Calculated properties

Compound & Method & Remark & Formation energy w.r.t. CH$_{4}$(g) + H$_{2}$O(g) + H$_{2}$(g) [eV] \\
\hline
CCHCHCO adsorbed on the Ru(0001) surface & rev-vdW-DF2 & this method missed its lab check & 3.58 \\